DFT results

TiCo<sub>3</sub>Al<sub>2</sub> [P4/mmm, no. 123], (110)-oriented surface, 8.2 Å thick film by DFT (LDA) -> work function 4.6 eV
CdZn<sub>4</sub>Se<sub>4</sub>Te [Imm2, no. 44] by Stillinger-Weber (force field) (remark: without LO-TO splitting) -> highest zone-center phonon 328 cm-1
BiTaO4 [P-1], Pt substituting for Bi (site 2 of 2), 1 in 4 by DD-RSH-CAM -> theoretical gap between filled and empty levels 2.614 eV, net spin moment of the cell 1 μB, largest spin moment on one atom 0.520 μB
MgCdZn<sub>3</sub>Te<sub>5</sub> [Imm2, no. 44] by MS0 -> theoretical band gap 1.5 eV
Ti<sub>2</sub>AgAl<sub>3</sub> [R-3m, no. 166], neutral point defect He<sub>i</sub>, 24 atoms per supercell by DFT (PBEsol) -> largest shift of a host atom 0.188 Å
Sc6Te2Se [C2/m], (010) surface, 5.7 Å film by PET-MAD-S 1.6 (machine-learned potential) -> surface energy 1.1 J/m2
CoNi<sub>2</sub>Cu [P4/mmm, no. 123], neutral point defect V<sub>Co</sub>, 32 atoms per supercell by PBEsol+DMFT -> largest lasting moment of a d shell in the paramagnet 1.243 μB, largest instantaneous moment of a d shell 1.741 μB
YNi<sub>3</sub>Cu<sub>9</sub> [P-1, no. 2] by DFT (r2SCAN) -> density of states within about 0.4 eV of the Fermi level 0.501 states/eV per atom
Fe<sub>4</sub>Pd<sub>5</sub> [I4/mmm, no. 139], (100)-oriented surface, 8.0 Å thick film by DFT (PBEsol) -> theoretical band gap 0.0 eV
Li<sub>2</sub>SrSnSe<sub>4</sub> [I-42m, no. 121], point defect Mg<sub>Li</sub>, 1 out of 8 by DFT (r2SCAN) -> substitution energy 1.2 eV
CuAgZnZrSe<sub>4</sub> [C2, no. 5] by AM05 -> energy of mixing from Cu2ZnZrSe4 and Ag2ZnZrSe4 in the Fmm2 structure -0.870 meV/atom
T′-La<sub>4</sub>Ni<sub>3</sub>O<sub>8</sub> by DFT (PBEsol) -> spin polarisation near the Fermi level -15.20 %, largest spin moment on one atom 0.286 μB